formula, symmetry, theory, remark, alloy formation enthalpy from the R3̄m parent compounds Mg₂Zn₃Al and Li₂Zn₃Al [meV atom⁻¹]
Li₃MgZn₆Al₂, R3m, r2SCAN+D3(BJ), doubtful, -16.86